The reaction O-Ta(NMe2)4* + H2 → O-TaH(NMe2)3* + HNMe2 (co-reactant's ligand exchange; following O-H* + Ta(NMe2)5 → O-Ta(NMe2)4* + HNMe2; the grafted Ta is bonded to one O of the surface) on low-cristobalite SiO2(101) carrying 4.9 single (Q³) SiOH groups per 100 Å² (in-plane supercell area of 1.63 nm²) was studied in r²SCAN+rVV10, where its zero-point energy correction to the activation barrier from the adsorbed state equals 0.07 eV, its ZPE correction to the TS energy (relative to separated reactants) equals 0.11 eV, its zero-point energy correction to the adsorption energy before reaction equals 0.04 eV and its ΔZPVE from isolated reactants to isolated products equals 0.20 eV. The reaction N-H* + Ti(OiPr)4 → N-Ti(OiPr)3* + iPrOH (first ligand exchange) on AlN(10-10), with one NH2 on each top Al and one H on each top N (0.93 nm² cell) was studied in r²SCAN+rVV10 (remark: crowded by its periodic images), where its zero-point energy correction to the activation barrier from the adsorbed state equals -0.09 eV and its ZPE correction to the TS energy (relative to separated reactants) equals -0.08 eV.